DFT results

At the GGA-PBEsol level, ceria (CeO2) (Fm-3m, cubic) (+1% biaxial strain in the (111) plane) shows a strain energy Es of 1.765 meV atom⁻¹ and a mean in-plane stress σ∥ (positive = tensile) of 2.406 GPa.